Simulation summary

We ran r²SCAN on an O atom (neighbours Zn at 1.92 Å (which has 4 O), Zn at 2.05 Å (5 O), In at 2.10 Å (4 O), In at 2.36 Å (6 O); 2.94 Å from the defect) at an O vacancy (charge +1; the missing O was bonded to 2 In, 1 Ga and 1 Zn; nearest metals Zn at 2.2 Å, In at 2.2 Å, In at 2.4 Å, Ga at 2.8 Å and Zn at 3.2 Å) in amorphous InGaZnO4 (remark: not checked against measurements; a learned potential made the glass; it may ionize in a larger cell; this form is never the stable one in HSE06) and found that its isotropic component of the ¹⁷O hyperfine tensor is -60.1 MHz, its ¹⁷O hyperfine tensor eigenvalue closest to zero is -48.6 MHz, its principal value of A(¹⁷O) with the second-largest magnitude is -48.9 MHz and its ¹⁷O hyperfine principal value (largest in magnitude) is -82.7 MHz.
When an O atom (neighbours Ga at 1.78 Å (which has 4 O), Ga at 1.82 Å (4 O); 2.51 Å from the defect) at an O vacancy holding two H (charge +1; as unbonded H and H on metal; the missing O was bonded to 3 Ga; nearest metals Ga at 1.7 Å, Ga at 2.1 Å, Ga at 2.5 Å, Ga at 3.0 Å and Ga at 3.4 Å) in a-Ga-Zn-O (cation ratio Ga:Zn = 5:1) is calculated with r²SCAN (remark: a learned potential made the glass; this form is never the stable one in HSE06), the isotropic component of the ¹⁷O hyperfine tensor is -10.5 MHz, the ¹⁷O hyperfine tensor eigenvalue closest to zero is 2.7 MHz, the principal value of A(¹⁷O) with the second-largest magnitude is 3.3 MHz and the ¹⁷O hyperfine principal value (largest in magnitude) is -37.6 MHz.
When an O atom (neighbours Zn at 1.99 Å (which has 4 O), In at 2.22 Å (6 O), In at 2.22 Å (3 O), In at 2.27 Å (5 O); 3.18 Å from the defect) at an O vacancy (charge +1; the missing O was bonded to 1 In and 3 Zn; nearest metals In at 2.0 Å, Zn at 2.4 Å, Zn at 2.5 Å, Zn at 2.7 Å and Zn at 3.7 Å) in a-In–Ga–Zn–O with cation ratio In:Ga:Zn = 5:1:6 is calculated with LAK on r2SCAN geometries (remark: not checked against measurements; a learned potential made the glass; this form is never the stable one in HSE06), the isotropic component of the ¹⁷O hyperfine tensor is -39.0 MHz, the ¹⁷O hyperfine tensor eigenvalue closest to zero is -28.9 MHz, the principal value of A(¹⁷O) with the second-largest magnitude is -28.9 MHz and the ¹⁷O hyperfine principal value (largest in magnitude) is -59.2 MHz.
When an O atom (neighbours Ga at 1.86 Å (which has 3 O), Ga at 1.89 Å (4 O), Ga at 2.05 Å (5 O); 1.7 Å from the defect) at an O vacancy (charge +1; the missing O was bonded to 3 Ga; nearest metals Ga at 1.7 Å, Ga at 1.7 Å, Ga at 1.8 Å, Ga at 3.7 Å and Ga at 3.7 Å) in Ga2O3 with an amorphous structure is calculated with HSE06 on r2SCAN geometries (remark: not checked against measurements; a learned potential made the glass; this form is never the stable one in HSE06), the isotropic component of the ¹⁷O hyperfine tensor is -72.0 MHz, the ¹⁷O hyperfine tensor eigenvalue closest to zero is -57.0 MHz, the principal value of A(¹⁷O) with the second-largest magnitude is -57.0 MHz and the ¹⁷O hyperfine principal value (largest in magnitude) is -102 MHz.